Computed values

| Crystal | Symmetry | Theory | Magnetization M [Bohr magnetons per atom] |
|---|---|---|---|
| Pb5Bi4Sn2Te11Se2 | P-1 | DFT (r2SCAN) | 0.0 |
| Ag2CuVO4 | I-4 | r2SCAN+rVV10 | 0.0 |
| SrScO(BO3) | Pnma | hybrid DFT (HSE06) | 0.0 |
| Sc3Al5O12 | Ia-3d | hybrid DFT (HSE06) | 0.0 |
| Cs4HgGa2SiTe8 | Cc | DFT (r2SCAN) | 0.0 |
| MgZrTe2 | P63/mmc | r2SCAN+rVV10 | 0.0 |
| LuHf3Be4Ge4 | Fmm2 | DFT (r2SCAN) | 0.0 |
| Sr4In2S5 | R-3m | DFT (r2SCAN) | 0.0 |